Computed values

With r²SCAN, we obtain for scheelite-type potassium perruthenate a quadrupole coupling size (Ru) of 142 MHz, a highest NQR line (Ru) of 42.7 MHz, a field gradient Vzz (O) of 7.81 ×10²¹ V/m², a field gradient's asymmetry (O) of 0.91, a quadrupole coupling size (O) of 4.84 MHz and a highest NQR line (O) of 1.30 MHz. Calculations on monoclinic TiTaO₄ (titanium tantalum oxide) [Pc] with r2SCAN+U yield a quadrupole coupling size (Ta) of 1211 MHz and a highest NQR line (Ta) of 254 MHz. Calculations on Pd2CuZn3 [P4/mmm] with r²SCAN yield a quadrupole coupling size (Cu) of 1.70 MHz and a highest NQR line (Cu) of 0.851 MHz. Calculations on orthorhombic Sr₅Ge₂Bi₂ [Cmce] with r2SCAN+rVV10 yield a quadrupole coupling size (Bi) of 94.8 MHz and a highest NQR line (Bi) of 15.4 MHz. With r2SCAN+rVV10, we obtain for orthorhombic Sc-In-Bi compound Sc₅In₂Bi₂ [Cmce] a quadrupole coupling size (Bi) of 61.8 MHz and a highest NQR line (Bi) of 9.52 MHz. Calculations on trigonal LaPdCrO₆ (lanthanum palladium chromium oxide) [P3̄1c] with r²SCAN yield a quadrupole coupling size (Cr) of 28.4 MHz, a highest NQR line (Cr) of 14.2 MHz, a field gradient Vzz (O) of 7.67 ×10²¹ V/m², a field gradient's asymmetry (O) of 0.72, a quadrupole coupling size (O) of 4.74 MHz and a highest NQR line (O) of 1.31 MHz. With r²SCAN, we obtain for monoclinic KCa(CO₃)₂ [C2/c] a quadrupole coupling size (Ca) of 1.56 MHz, a highest NQR line (Ca) of 0.334 MHz, a field gradient Vzz (C) of 2.98 ×10²¹ V/m² and a field gradient's asymmetry (C) of 0.14. With r²SCAN, we obtain for La2Al3Ge [P-6m2] a quadrupole coupling size (Ge) of 18.7 MHz and a highest NQR line (Ge) of 3.12 MHz. With r²SCAN, we obtain for tetragonal Hf-Nb-Sn compound HfNbSn [I4mm] a quadrupole coupling size (Nb) of 30.3 MHz, a highest NQR line (Nb) of 5.05 MHz, a field gradient Vzz (Sn) of -1.88 ×10²¹ V/m² and a field gradient's asymmetry (Sn) of 0.00. With r²SCAN, we obtain for orthorhombic NdRu₂B₂ (neodymium ruthenium boride) [Fddd] a quadrupole coupling size (B) of 1.11 MHz and a highest NQR line (B) of 0.596 MHz. With r²SCAN, we obtain for tetragonal Ba-Sr-Ga compound Ba₃SrGa [P4₂/mnm] a quadrupole coupling size (Ga) of 24.6 MHz and a highest NQR line (Ga) of 12.3 MHz. With r²SCAN, we obtain for tetragonal CdSiN₂ [I4̄2d] a quadrupole coupling size (N) of 0.645 MHz and a highest NQR line (N) of 0.552 MHz.